ordered BeSiAs1.5P0.5 [C2] by r2SCAN (remark: no self-trapped carrier was found) → hole self-trapping energy 0.00 eV
ZnC2O4 [P21/c] by r2SCAN → density 3.50 g/cm³, energy above competing phases 81 meV/atom, cohesive energy 5.34 eV/atom
aluminum tungsten oxide (Al2WO6) [P42/mnm] by r2SCAN+U → formation energy -2.86 eV per atom
intermetallic BaInBi [P3m1], neutral V(In), In-rich growth conditions by r2SCAN+rVV10 → formation energy 0.34 eV